Calculations on TiCo4Ge3 (space group I4/mmm) (-2.4% biaxial strain in the (001) plane) with r2SCAN meta-GGA yield a total magnetic moment per atom of 0.48 μB/atom. Calculations on Mn3FeAl4 (space group P4/mmm) (-4.5% uniaxial strain along [001]) with DFT (PBEsol) yield a total magnetic moment per atom of 0.77 μB/atom. With DFT-LDA, we obtain for HfTiAg3 (space group P4mm) a total magnetic moment per atom of 0.04 μB/atom. With r2SCAN-L, we obtain for CdCoSe2 (space group P-4m2) (remark: not the ground state) a total magnetic moment per atom of 0.75 μB/atom. Calculations on Lu2NiO4 (space group Fmmm) with PBEsol+SOC yield a total magnetic moment per atom of 0.00 μB/atom. With DFT (PBEsol), we obtain for MnZnGa4O8 (space group F-43m) ((111) plane strained biaxially by +1%) a total magnetic moment per atom of 0.36 μB/atom. Calculations on RuFe2AlC (space group P4/mmm) (↑↑↓) with r2SCAN meta-GGA yield a total magnetic moment per atom of 0.30 μB/atom. With HSE06 hybrid DFT, we obtain for MnPd8 (space group I4/mmm) (magnetic ordering: ferromagnetic) a total magnetic moment per atom of 0.81 μB/atom. Calculations on MnFe5Al6 (space group P4/mmm) with DFT (PBEsol) yield a total magnetic moment per atom of 0.45 μB/atom. With HSE06 hybrid DFT, we obtain for Fe5SbAs3 (space group Imm2) (shear strain of +2.25% between the [001] and [100] directions) a total magnetic moment per atom of 1.37 μB/atom. With HSE06 hybrid DFT, we obtain for U2AsN2 (space group P-3m1) a total magnetic moment per atom of 0.60 μB/atom. With DFT (PBEsol), we obtain for L12 FePd3 (space group Pm-3m) (at 2.5 GPa) a total magnetic moment per atom of 1.08 μB/atom. In the lab, FePd3 (Cu3Au type, Pm-3m) at ambient pressure shows a saturation moment per atom of 1.1 μB (polycrystal, atomically ordered, extrapolated to 0 K, magnetisation). Calculations on SrMoFeP2 (space group I-4m2) (↑↑↓) with DFT (PBEsol) yield a total magnetic moment per atom of 0.15 μB/atom. With HSE06 hybrid DFT, we obtain for Cr3MnSe8 (space group R-3m) (-4.5% biaxial strain in (0001), no Poisson relaxation) a total magnetic moment per atom of 0.86 μB/atom. Calculations on TiRhCoPb (space group F-43m) with revTPSS (remark: not the ground state) yield a total magnetic moment per atom of 0.50 μB/atom. Calculations on GdAuOSe (space group P4/nmm) with PBEsol+SOC yield a total magnetic moment per atom of 1.74 μB/atom.